DFT results

crystal; system; method; remark; Ir 4f7/2 binding energy (referenced to the Fermi level, calibrated to one measured line) [eV]; iridium 4f7/2 core-electron binding energy shift (ΔCEBE) from the same level in the substrate [eV]
pristine Ir(111); "surface Ir atom (bonded to 9 Ir, and to Cl of the adsorbate; level with the adsorbate-free surface's top heavy atom; one of 6 alike) beside the adsorbed product of the step MoO2Cl* → MoO2* + Cl* (earlier: MoO2Cl2 dissociates at its bond to Cl), coverage 0.98 × 10¹⁴ cm⁻²"; RPBE ΔSCF on r2SCAN+rVV10 geometries; "its lab check passed, but had no case like this; the product may have lower forms"; 60.49; -0.32